Calculated properties

compound & case & functional & remark & result \\
\hline
the aqueous half-reaction [VOCl(OH)(H2O)2] + e⁻ ⇌ [VCl(OH)3(H2O)]⁻ & - & ωB97M-V/SMD//B3LYP-D4 with no outer waters and a literature proton hydration energy & this method missed its lab check; the method's mean absolute error on like measurements is 0.49 V & E⁰ vs. standard hydrogen electrode 0.23 V \\
H-covered Si(001)-2×1, calculated in a cell of four dimers & reaction H* + H* → H2(g) (recombinative desorption) at the two atoms of one dimer (Si-H and Si-H), 1.18 nm² cell & HSE06-D3(BJ)//r2SCAN+rVV10 with a CCSD(T) cluster correction & r2SCAN+rVV10 missed its lab check on barriers & activation energy barrier (E$_a$) 2.87 eV; backward barrier from the adsorbed products 0.73 eV \\
GaN(10$\bar{1}$0) (clean surface) & C atom (in CH3; bonded to 3 H, and to Ga of the surface) of reacted SiMe3Cl (split into C2H6ClSi (on Ga and N) and CH3 (on Ga)), surface coverage 1.01 nm⁻² & HSE06 ΔSCF on r2SCAN+rVV10 geometries & not checked against measurements; other products may be lower & C 1s XPS chemical shift vs. C bonded to 3 H and one Si in gas-phase TMCS -1.73 eV \\
elementary step Al(N(CH$_3$)$_2$)3Cl* → Al(N(CH$_3$)$_2$)2Cl* + N(CH$_3$)$_2$* over the Al–Ni-terminated (110) surface of NiAl & - & RPBE//rev-vdW-DF2 & this method puts whole depositions too far uphill & energy of reaction with all species adsorbed separately -0.68 eV \\